Task: estimate the rVV10 result for a substitutional antimony impurity at the selenium site in 2Ha-Se$_2$Ta (6.25% Sb-doped) (remark: doubtful: the cells may differ in a second way, such as a distortion that only some of them made, so their differences needn't come from the stated change).
Answer: mean density of states in a window of roughly ±0.4 eV centred on E$_F$ 0.703 states/eV per atom

Task: estimate the HSEsol result for a substitutional arsenic impurity at the copper site in NiAs-type CuSn [P6$_3$/mmc, #194] (12.5% As-doped).
Answer: mean density of states in a window of roughly ±0.4 eV centred on E$_F$ 0.311 states/eV per atom